AuBa$_{3}$ (space group Cmcm, orthorhombic), neutral Va$_{Ba}$ (14-fold site), Au-rich environment, 24 atoms per supercell by PBEsol → energy of formation 0.8 eV
NaPrTiO4 (space group P4/nmm), (100) surface, 9.3 Å film by PBEsol → average nearest-neighbor distance ⟨d$_{NN}$⟩ 2.015 Å, slab thickness between the outermost nuclei 7.968 Å, separation of the closest pair of atoms 1.721 Å
Mo$_{2}$NbPt$_{2}$Si$_{6}$ (space group Cm, monoclinic) by OFR2 → calculated VBM–CBM gap 0.0 eV
Cd$_{4}$GeO$_{8}$Sn (space group C2/m, monoclinic), neutral Va$_{O}$ (next to 1 Ge), 28-atom supercell, referenced to the pure elements by PBEsol → energy of formation 2.8 eV
AsBaCuOSr (space group Pm, monoclinic) by PBEsol → calculated VBM–CBM gap 0.4 eV
(110) Al$_{4}$Ni$_{3}$Ru surface (space group P4/mmm, tetragonal), film thickness 10.4 Å by HSE06 → calculated VBM–CBM gap 0.0 eV
Ga2Al3N5 (space group C2/m), (001) surface, 9.2 Å film by HSE06 → E$_{surf}$ 2.1 J/m²
CuS$_{8}$Sc$_{5}$ (space group F$\bar{4}$3m, cubic) by PET-MAD-S 1.6 (machine-learned potential) → atomic volume 21 Å³/atom
Co6GaAl5 (space group Cmmm), (010) surface, 12.0 Å film by r2SCAN → work function φ 4.9 eV
(10$\bar{1}$0) PoTi surface (space group P6$_{3}$/mmc, hexagonal), film thickness 9.7 Å by PBEsol → DOS near E$_{F}$ (about ±0.2 eV) 1.310 states/eV per atom
KMnF3, (100) film, about 9 Å thick, with H for the outermost F by LDA → largest atomic spin magnetic moment 4.575 μB
Fe3PdNi4 (space group Pmma) by WC → DOS near E$_{F}$ (about ±0.4 eV) 0.850 states/eV per atom, spin polarization around the Fermi energy -51.70 %, largest atomic spin magnetic moment 2.825 μB
Mg$_{11}$NiSr (space group C2/m, monoclinic), neutral Va$_{Mg}$ (next to 12 Mg, 1 Ni and 1 Sr), simulation box of 52 atoms by LDA → DOS near E$_{F}$ (about ±0.4 eV) 0.554 states/eV per atom
MgPd$_{5}$Zn$_{2}$ (space group I4/mmm, tetragonal), neutral Va$_{Mg}$, simulation box of 32 atoms by r2SCAN → DOS near E$_{F}$ (about ±0.4 eV) 0.405 states/eV per atom
zinc-blende indium monophosphide, Se$_{In}$, substituted fraction x = 1/16 by LDA → calculated maximum gap around the Fermi energy 0.679 eV, calculated E$_{gap}$ (HOMO-LUMO) 0.000 eV [experiment: undoped InP (F-43m): band gap = 1.34 eV (298 K)]
Ag$_{3}$S$_{3}$Te (space group P2$_{1}$/m, monoclinic) by HSE06 (remark: doubtful: it includes the strain energy of another functional's geometry) → E$_{f}$ 0.0 eV/atom